Simulation summary

When a sheet of SnPb3S2Se2 is calculated with hybrid DFT (HSE06), the calculated bandgap is 2.0 eV.